| Formula | Symmetry | Case | Theory | 50% thermal conductivity accumulation frequency at 100 nm grain size [cm^-1] | 90% thermal conductivity accumulation frequency at 100 nm grain size [cm^-1] |
|---|---|---|---|---|---|
| Cu₂F₅ | C2/c, monoclinic | evaluated at temperature T = 300 K | r2SCAN | 78 | 226 |